Computed values

Calculations on V_Ir migration along the CsCl-type IrAl Σ3(112)[11̄0] STGB with RPBE (remark: not checked against measurements) yield a segregation energy from the same defect in bulk IrAl (negative if bound) of 0.22 eV.